Simulation summary

Formula	Symmetry	System	Functional	Result
monoclinic ordered HfGe0.5Si0.5O4	Pm	shear strain of +4.5% between the [001] and [010] directions	HSE06@PBE	calculated direct band gap 4.454 eV
K3RbNa4Se4	P-43m	-	PET-OMat-S (machine-learned potential)	bulk modulus B 20 GPa